First-principles data

[GGA-PBEsol] Ga1 Mg1 Ni1 Ru1 [Pmmm, orthorhombic], H_i^{×} center, 32-atom simulation cell, with respect to the elemental phases: ΔEf = -0.2 eV
[r²SCAN] Au1 S4 V2 [Imm2, orthorhombic], v_Au^{×} center, 35-atom simulation cell, with respect to the elemental phases: ΔEf = 0.3 eV
[HSE] Al5 P2 Sb3 [I-4m2, tetragonal], Al_Sb^{×} center (site 2 of 2), 50-atom simulation cell, with respect to the elemental phases (remark: doubtful: it includes the strain energy of another functional's geometry): ΔEf = 2.8 eV
[GGA-PBEsol] Ba2Au4Ga3Sn [P-4m2], neutral Au vacancy (site 3 of 3), 30-atom cell, from the pure elements: ΔEf = 1.6 eV
[rev-vdW-DF2] Se7 Ta1 Te1 Zr3 [Cm, monoclinic], Te_i^{×} center, 36-atom simulation cell, with respect to the elemental phases (remark: doubtful: it includes the strain energy of another functional's geometry): ΔEf = 2.9 eV
[GGA-PBEsol] As1 Nb1 O4 [Pc, monoclinic], As_Nb^{×} center, 24-atom simulation cell, with respect to the elemental phases: ΔEf = 6.1 eV
[GGA-PBEsol] CaSb [P63/mmc], neutral Ca-on-Sb antisite, 32-atom cell, Sb-rich (remark: doubtful): ΔEf = 2.6 eV
[GGA-PBEsol] Ca1 Ge1 Mg1 [P31m, trigonal], V_Mg^{×} center, 27-atom simulation cell, with respect to the elemental phases: ΔEf = 1.6 eV
[r²SCAN] C1 Ga2 Mn2 Y1 [P4/mmm, tetragonal], Y_i^{×} center, 24-atom simulation cell, with respect to the elemental phases: ΔEf = 6.1 eV
[HSE] C1 Si9 Sn2 [P3m1, trigonal], Si_i^{×} center, 36-atom simulation cell, with respect to the elemental phases (remark: doubtful: it includes the strain energy of another functional's geometry): ΔEf = 2.3 eV
[r2SCAN+rVV10] Si4 Sn1 [Cm, monoclinic], Sn_Si^{×} center (site 4 of 5), 30-atom supercell, Sn-rich conditions: ΔEf = 0.5 eV
[HSE] Ga6 S1 Se1 Te4, S_Te^{×} center (site 4 of 4) in a sheet, 60-atom simulation cell, with respect to the elemental phases: ΔEf = -0.5 eV
[SCAN+rVV10] Hf8C5N3 [R-3m], neutral C vacancy (site 2 of 3), 32-atom cell, from the pure elements (remark: doubtful: it includes the strain energy of another functional's geometry): ΔEf = 2.1 eV
[PET-OMat-S (machine-learned potential)] SrCa2Mg9 [R-3m], neutral Sr-on-Mg antisite (site 2 of 3), 48-atom cell, from the pure elements: ΔEf = 0.7 eV
[r²SCAN] Lu1 O6 Sr2 W1 [C2/m, monoclinic], Sr_i^{×} center, 30-atom simulation cell, with respect to the elemental phases (remark: doubtful: two programs disagree under PBEsol): ΔEf = 5.4 eV
[PBEsol+D3(BJ)] S2 Sb6 Se4 Te3 [P1, triclinic], V_S^{×} center (site 1 of 2), 30-atom simulation cell, with respect to the elemental phases (remark: doubtful: it includes the strain energy of another functional's geometry): ΔEf = 3.0 eV
[HSE] Ba1 O6 Pd1 Sb1 [P312, trigonal], H_i^{×} center, 27-atom simulation cell, with respect to the elemental phases (remark: doubtful: it includes the strain energy of another functional's geometry): ΔEf = -2.9 eV
[mBEEF] Al1 Nb1 O5 Sr1 [C2/c, monoclinic], Sr_i^{×} center, 32-atom simulation cell, with respect to the elemental phases (remark: doubtful: it includes the strain energy of another functional's geometry): ΔEf = 1.6 eV
[GGA-PBEsol] As6 Ga1 In6 P1 [P1, triclinic], V_In^{×} center (site 4 of 6), 42-atom simulation cell, with respect to the elemental phases (remark: doubtful: it relaxed to a cell whose proportions differ from the given one's by over 8%): ΔEf = 3.3 eV
[r²SCAN] Co2Ge (dicobalt germanide) [P4/nmm, tetragonal], Co_Ge^{×} center, 24-atom supercell, Co-rich conditions (remark: doubtful: it includes the strain energy of another functional's geometry): ΔEf = 1.1 eV
[SevenNet-0 (machine-learned potential)] VSi2 [I4/mmm], neutral V-on-Si antisite, 27-atom cell, V-rich: ΔEf = -0.9 eV
[r²SCAN] Cd1 O2 Zn1 [I-42d, tetragonal], V_Cd^{×} center, 32-atom simulation cell, with respect to the elemental phases: ΔEf = 4.9 eV
[MACE-MPA-0 (machine-learned potential)] Ag4Cu3 [R-3m], neutral Ag vacancy (next to 9 Ag and 3 Cu), 28-atom cell, Ag-rich: ΔEf = 0.7 eV
[r²SCAN] Be1 Cd1 Hg1 Te3 [Cm, monoclinic], V_Be^{×} center, 36-atom simulation cell, with respect to the elemental phases: ΔEf = 1.9 eV
[optPBE-vdW] MgRh2NiC [P4/mmm], neutral Mg vacancy, 30-atom cell, from the pure elements (remark: doubtful: it includes the strain energy of another functional's geometry): ΔEf = 3.1 eV
[HSE] I3 In1 Sn1 [R-3, rhombohedral], V_In^{×} center, 30-atom simulation cell, with respect to the elemental phases (remark: doubtful: it includes the strain energy of another functional's geometry): ΔEf = 0.9 eV
[DFT-LDA] SrPtAl2Si [I4mm], neutral Sr interstitial, 25-atom cell, from the pure elements (remark: doubtful: it includes the strain energy of another functional's geometry): ΔEf = 3.9 eV
[GGA-PBEsol] Au10 Bi1 Zn2 [P-1, triclinic], V_Au^{×} center (14-fold site), 26-atom simulation cell, with respect to the elemental phases: ΔEf = 0.5 eV
[vdW-DF-cx] Cu3 Pt2 [Pm, monoclinic], N_i^{×} center, 30-atom supercell, Cu-rich conditions (remark: doubtful: it includes the strain energy of another functional's geometry): ΔEf = 1.9 eV
[N12] Cu1 Ga3 Ir4 La2 [P-4m2, tetragonal], La_Ga^{×} center (4-fold site), 30-atom simulation cell, with respect to the elemental phases (remark: doubtful: it includes the strain energy of another functional's geometry): ΔEf = 0.7 eV
[r²SCAN] Bi2 N1 Ti6 [P-3m1, trigonal], H_i^{×} center, 27-atom simulation cell, with respect to the elemental phases: ΔEf = -0.8 eV
[PET-OMat-S (machine-learned potential)] Nb14WMn [P4/mmm], neutral Nb vacancy (site 2 of 5), 32-atom cell, from the pure elements: ΔEf = 2.4 eV